First-principles data

Ni(CH$_3$N(CH$_2$)CH$_2$CH$_2$N(CH$_3$)CH$_3$)Cl$_2$(ad) → NiCl$_2$(ad) + CH$_3$N(CH$_2$)CH$_2$CH$_2$N(CH$_3$)CH$_3$(ad) on NiAl(100) (Al-terminated) by rev-vdW-DF2 (remark: this method missed its lab check) => activation barrier from the adsorbed reactant 0.82 eV